trippkeite CuAs2O4 by HSE06 hybrid DFT → enthalpy of formation -1.09 eV/atom
Ce3Pd3Bi4 in I-43d, No. 220 by rev-vdW-DF2 → enthalpy of formation -0.79 eV/atom
defect chalcopyrite HgGa2S4 by PBE+D3 → enthalpy of formation -0.58 eV/atom
α-ZrCr2 by vdW-DF2 → enthalpy of formation -0.04 eV/atom